Calculated properties

Q: What does DFT-LDA give for Si₅C₄Ge (R3m) (under 5 GPa pressure)?
A: The density of states within about 0.2 eV of the Fermi level is 0.222 states/eV per atom.

Task: estimate the LAK result for AlCuCo (F4̄3m).
Answer: density of states within about 0.2 eV of the Fermi level 0.852 states/eV per atom and mean Fermi velocity 3.067 10⁵ m/s

Q: What does SCAN give for Cu₂Pt (P3̄m1)?
A: The density of states within about 0.2 eV of the Fermi level is 0.349 states/eV per atom and the mean Fermi velocity is 8.516 10⁵ m/s.

Q: What does DFT (PBE) give for Co₂MoTa (Cmmm)?
A: The density of states within about 0.2 eV of the Fermi level is 0.917 states/eV per atom and the mean Fermi velocity is 4.011 10⁵ m/s.